DFT results

LaScC (Pmmn)
functional: PET-OMat-S (machine-learned potential)
lowest Γ-point phonon frequency excluding acoustic modes (imaginary reported as negative): 54.88 cm⁻¹

Ge8 Pb1 Si3 (P3m1, No. 156), +2.25% shear deformation between [1-100] and [11-20]
functional: GGA-PBEsol
lowest Γ-point phonon frequency excluding acoustic modes (imaginary reported as negative): 29.69 cm⁻¹

Ag1 Cu2 Ir1 (P4/mmm, No. 123)
functional: GGA-PBEsol
lowest Γ-point phonon frequency excluding acoustic modes (imaginary reported as negative): 89.65 cm⁻¹

Al2 Ga1 In1 P1 Sb3 (Amm2, No. 38)
functional: PET-MAD-S 1.6 (machine-learned potential)
lowest Γ-point phonon frequency excluding acoustic modes (imaginary reported as negative): 28.35 cm⁻¹

ordered MgS0.8Te0.2 (I-4m2, No. 119)
functional: r²SCAN
lowest Γ-point phonon frequency excluding acoustic modes (imaginary reported as negative): 54.13 cm⁻¹

PbCd5S6 (R3)
functional: GGA-PBEsol
lowest Γ-point phonon frequency excluding acoustic modes (imaginary reported as negative): 34.20 cm⁻¹
mean high-frequency relative permittivity: 6.445
orientationally averaged refractive index in the long-wavelength limit: 2.539

Ga1 Li3 (Fm-3m, No. 225), ε_biax = -3.6% in the (110) plane, all other strains zero
functional: HSE
lowest Γ-point phonon frequency excluding acoustic modes (imaginary reported as negative): 218.4 cm⁻¹

Ba1 Bi2 Sr2 (P-3m1, No. 164), lattice fixed to that of BaSr2Sb2
functional: GGA-PBEsol
lowest Γ-point phonon frequency excluding acoustic modes (imaginary reported as negative): 58.46 cm⁻¹